DFT results

r2SCAN+rVV10 predicts that HF adsorbed on hydroxylated monoclinic HfO2(001), with 7.6 bridging OH per nm² (coverage 0.95 per nm², intact) (remark: at best metastable, as a reacted form is lower in r2SCAN+rVV10) has a d_min(F_ads-Hf_surf) of 2.42 Å, a shortest F-H···O hydrogen bond length, from adsorbate H to acceptor O of 1.50 Å and a maximum change in F–H bond length upon adsorption of 0.088 Å.